Computed values

Compound & Space group & Theory & Average of the 4 shortest interatomic distances from the Ag site [angstrom] \\
\hline
CsAgCdO2 & C2/m & r2SCAN meta-GGA & 2.436 \\
KAgH2 & C2/m & DFT (PBEsol) & 1.894 \\
Ag2CdGeSeSTe2 & No. 8 & r2SCAN meta-GGA & 2.685 \\
silver metavanadate & No. 8 & DFT (PBEsol) & 2.265 \\